- Hf$_3$S$_4$Se$_4$W (R3m): DFT (PBEsol) cell volume per atom 21.9 Å^3/atom
- Cs2NaYbCl6 (Fm-3m), -1.2% biaxial strain in the (001) plane: DFT (PBEsol) (remark: 4f levels left out) energy relative to the unstrained structure 1.656 meV/atom, average in-plane stress (tensile positive) -0.655 GPa
- SSe$_3$VW (P3m1): LDA (VWN) electronic DOS in a window of about ±0.2 eV centered on the Fermi energy 0.543 states/eV per atom
- FeK$_2$Se$_2$ (Ibam): TASK net magnetization 0.80 μB/atom